First-principles data

[HSE] Ba2IrPdIn4 (Amm2, no. 38): near-Fermi-level density of states (DOS, window half-width ≈ 0.2 eV) = 0.387 states/eV per atom
[SevenNet-0 (machine-learned potential)] Ca2La4As3N2 (I4/mmm, no. 139), Vac_As⁰ (8-fold site), 33-atom supercell, referenced to the pure elements: energy of formation = 3.6 eV
[HSE12] BaLa2Se3 (P-3m1), (10-10) surface, 7.5 Å film: work function φ = 3.4 eV
[TM] Ba2La4Sb3O2 (I4/mmm, no. 139): near-Fermi-level density of states (DOS, window half-width ≈ 0.4 eV) = 0.472 states/eV per atom
[PET-OMat-S (machine-learned potential)] Ir2Co4Pt (Imm2, no. 44), (1 0 0) face, 6.5 Å thick: surface energy γ = 2.4 J/m2
[HSE] In2GaAs2Sb (I-4m2, no. 119), (1 0 0) face, 4.3 Å thick: ionization potential = 5.1 eV
[AM05] pyrite-type plumbic oxide (Pa-3, no. 205): calculated HOMO-LUMO energy gap ΔEHL = 0.000 eV
[r²SCAN] V4GeSiN2 (P-6m2, no. 187), Va_V⁰ (site 2 of 2), calculated in a cell of 32 atoms: near-Fermi-level density of states (DOS, window half-width ≈ 0.4 eV) = 0.679 states/eV per atom
[HSE] Ca3Pd4Bi2 (C2/m, no. 12): near-Fermi-level density of states (DOS, window half-width ≈ 0.2 eV) = 0.214 states/eV per atom
[HSE] KICl2 (potassium iododichloride) (P63/mmc, no. 194), (11-20) face, 10.0 Å thick: calculated smallest direct gap = 3.291 eV
[RPA@r2SCAN] TiCu4Al (Cmmm): E_form = -0.2 eV atom⁻¹
[WC] Rb2RhF6 (P-3m1, no. 164): near-Fermi-level density of states (DOS, window half-width ≈ 0.2 eV) = 0.830 states/eV per atom, degree of spin polarisation around EF = -98.13 %, maximum site-projected spin moment = 0.643 μB
[HSE] Ba2AlSiP (P21/m), (010) surface, 13.0 Å film: electron affinity χ = 2.4 eV
[r²SCAN] Mg3ZnAl (C2/m), (001) surface, 8.3 Å film: work function φ = 3.9 eV
[GGA-PBEsol] In3Al2Sb5 (R3m, no. 160), Sn_Al (site 2 of 2), 1 out of 8: calculated HOMO-LUMO energy gap ΔEHL = 0.000 eV
[AM05] TaTi2SiC4 (P3m1): near-Fermi-level density of states (DOS, window half-width ≈ 0.2 eV) = 0.288 states/eV per atom
[GGA-PBEsol] Ru2CoAl3 (P4/nmm, no. 129), Ru_Al⁰ (8-fold site), calculated in a cell of 24 atoms (remark: doubtful): M_tot per cell = 1.659 μB
[Stillinger-Weber (force field)] Zn2CdHgTeSe3 (Cm): mean atomic volume = 27 Å³ per atom
[r2SCAN+D4] BaCdOSe (P63mc), In substituting for Cd, 1 in 8 (remark: doubtful: the moment doesn't fit the electron count, so bands are partly filled on this k-mesh): M_tot per cell = 0.556 μB, maximum site-projected spin moment = 0.053 μB
[PET-OMAD-S (machine-learned potential)] Sc2InN (Cmcm, no. 63), (0 0 1) face, 11.2 Å thick: surface energy γ = 1.1 J/m2
[HSE] scheelite-type hafnium germanate, Li_Ge, 1 out of 8: calculated widest band gap in the vicinity of the Fermi level = 4.137 eV, calculated HOMO-LUMO energy gap ΔEHL = 0.352 eV, M_tot per cell = 3 μB, maximum site-projected spin moment = 0.573 μB
[r²SCAN] Ti3Nb2Al2C3 (R-3m, no. 166), C_i⁰, calculated in a cell of 40 atoms: near-Fermi-level density of states (DOS, window half-width ≈ 0.4 eV) = 0.363 states/eV per atom
[r²SCAN] CaIrIn2 (Cmcm, no. 63), (0 0 1) face, 8.0 Å thick: near-Fermi-level density of states (DOS, window half-width ≈ 0.2 eV) = 0.499 states/eV per atom
[HSEsol+SOC] GaAlSb2 (Pmn21, no. 31), (1 0 0) face, 17.3 Å thick: electron affinity χ = 3.8 eV